Calculated properties

Calculations on Zr₂TiPd₂In₃ (Amm2) with HSE03 yield a net spin moment of 0.02 Bohr magnetons per atom. Calculations on SnGeSi6 (Pmm2) (at 1 GPa) with GFN1-xTB (tight binding) yield a lowest zone-centre optic mode frequency (negative when imaginary) of 43.99 cm-1. With PET-OMat-S (machine-learned potential), we obtain for ScPt₅P (P4/mmm) a cell volume per atom of 15.8 Å³ per atom. With r²SCAN+D3(BJ), we obtain for AsOF (P-1) (P = 2 GPa) a lowest zone-centre optic mode frequency (negative when imaginary) of 97.30 cm-1.